Task: estimate the r2SCAN + SOC result for ZrPdGe in Pnma (remark: The undoped crystal's own electrons and holes change the coefficient by 10 μV/K or more up to 10²⁰ per cm³ at 300 K, up to 10²¹ at 600 K and up to 10²¹ at 900 K, and the second set's often at heavier doping and lower temperature too. Those values, of which some even have their sign reversed, hang on the overlap, and on giving electrons and holes the same relaxation time. HSE06 gives these bands no gap).
Answer: S$_{undoped}$(300 K) with DOS scattering -18 uV/K, S$_{undoped}$(600 K) with DOS scattering -25 uV/K and S$_{undoped}$(900 K) with DOS scattering -24 uV/K

Task: estimate the HSE06 + SOC result for Cu2InGaS4 in I-42m.
Answer: S$_{undoped}$(900 K) with DOS scattering -782 uV/K

Task: estimate the r2SCAN + SOC result for As1 In3 Te4 Zn1 in P1, #1 (remark: The undoped crystal's own electrons and holes change the coefficient by 10 μV/K or more up to 10¹⁸ per cm³ at 900 K, and the second set's often at heavier doping and lower temperature too. Those values hang on the gap, and on giving electrons and holes the same relaxation time. r2SCAN usually makes a gap too narrow. HSE06 gives these bands a gap of 1.20 eV).
Answer: S$_{undoped}$(600 K) with DOS scattering -769 uV/K and S$_{undoped}$(900 K) with DOS scattering -510 uV/K

Task: estimate the r2SCAN + SOC result for As1 Na1 Zn1 in P4/nmm, #129 (remark: The undoped crystal's own electrons and holes change the coefficient by 10 μV/K or more up to 10¹⁸ per cm³ at 900 K, and the second set's often at heavier doping and lower temperature too. Those values hang on the gap, and on giving electrons and holes the same relaxation time. r2SCAN usually makes a gap too narrow).
Answer: S$_{undoped}$(600 K) with DOS scattering -532 uV/K and S$_{undoped}$(900 K) with DOS scattering -429 uV/K

Q: What does r2SCAN + SOC give for N2 S1 Te2 Y4 in C2/m, #12 (remark: The undoped crystal's own electrons and holes change the coefficient by 10 μV/K or more up to 10¹⁸ per cm³ at 900 K, and the second set's often at heavier doping and lower temperature too. Those values hang on the gap, and on giving electrons and holes the same relaxation time. r2SCAN usually makes a gap too narrow. HSE06 gives these bands a gap of 1.51 eV)?
A: The S$_{undoped}$(600 K) with DOS scattering is 543 uV/K and the S$_{undoped}$(900 K) with DOS scattering is 245 uV/K.

Task: estimate the r2SCAN + SOC result for half-Heusler LiInGe (remark: The undoped crystal's own electrons and holes change the coefficient by 10 μV/K or more up to 10¹⁸ per cm³ at 300 K, up to 10¹⁹ at 600 K and up to 10²⁰ at 900 K, and the second set's often at heavier doping and lower temperature too. Those values, of which some even have their sign reversed, hang on the gap, and on giving electrons and holes the same relaxation time. r2SCAN can close a real gap).
Answer: S$_{undoped}$(300 K) with DOS scattering -59 uV/K, S$_{undoped}$(600 K) with DOS scattering -58 uV/K and S$_{undoped}$(900 K) with DOS scattering -51 uV/K

Q: What does HSE06 + SOC give for In3GeO6 in Cmc21?
A: The S$_{undoped}$(300 K) with DOS scattering is 3 uV/K, the S$_{undoped}$(600 K) with DOS scattering is 7 uV/K and the S$_{undoped}$(900 K) with DOS scattering is 12 uV/K.

Q: What does r2SCAN + SOC give for Ag1 La2 O1 P2 in C2/m, #12 (remark: The undoped crystal's own electrons and holes change the coefficient by 10 μV/K or more up to 10¹⁹ per cm³ at 600 K and up to 10²⁰ at 900 K, and the second set's often at heavier doping and lower temperature too. Those values hang on the gap, and on giving electrons and holes the same relaxation time. r2SCAN usually makes a gap too narrow. HSE06 gives these bands a gap of 0.57 eV)?
A: The S$_{undoped}$(300 K) with DOS scattering is -96 uV/K, the S$_{undoped}$(600 K) with DOS scattering is 25 uV/K and the S$_{undoped}$(900 K) with DOS scattering is 56 uV/K.

Task: estimate the HSE06 + SOC result for Mo2 S1 Se3 in P3m1, #156.
Answer: S$_{undoped}$(600 K) with DOS scattering 137 uV/K and S$_{undoped}$(900 K) with DOS scattering 143 uV/K

Task: estimate the r2SCAN + SOC result for kesterite Cu$_2$BeSnSe$_4$ (remark: The undoped crystal's own electrons and holes change the coefficient by 10 μV/K or more up to 10¹⁸ per cm³ at 600 K and up to 10¹⁹ at 900 K, and the second set's often at heavier doping and lower temperature too. Those values, of which some even have their sign reversed, hang on the gap, and on giving electrons and holes the same relaxation time. r2SCAN usually makes a gap too narrow. HSE06 gives these bands a gap of 1.12 eV).
Answer: S$_{undoped}$(300 K) with DOS scattering -720 uV/K, S$_{undoped}$(600 K) with DOS scattering -345 uV/K and S$_{undoped}$(900 K) with DOS scattering -228 uV/K

Q: What does HSE06 + SOC give for K2 Se3 in Cmc2$_1$, #36?
A: The S$_{undoped}$(900 K) with DOS scattering is -861 uV/K.

Task: estimate the r2SCAN + SOC result for Ag2 Ba1 F2 S2 Sr1 in P4mm, #99.
Answer: S$_{undoped}$(900 K) with DOS scattering -953 uV/K